Simulation summary

WMoP2I2 (space group P-6m2) by rev-vdW-DF2 -> formation enthalpy 0.17 eV/atom
CePt2Si2 (space group P4/nmm) by DFT (PBE) -> formation enthalpy -1.09 eV/atom